Fe3Co3Ni4 (P3m1, no. 156)
functional: r2SCAN
density ρ: 8.736 g/cm3
avg. NN distance rNN: 2.476 Å
a-axis lattice constant: 2.488 Å
c-axis length: 20.53 Å
⟨d⟩ from the Ni site to its 12 NNs: 2.488 Å

LiZnSeH (R-3m, no. 166)
functional: PBEsol
me*: 0.46 m_e